First-principles data

r²SCAN predicts that BrCsHgI₂ (space group P2₁/m, No. 11) has a me* of 0.55 m_0.
PBEsol gives AgS₄SrTa (space group P2₁/m, No. 11) a me* of 1.29 m_0.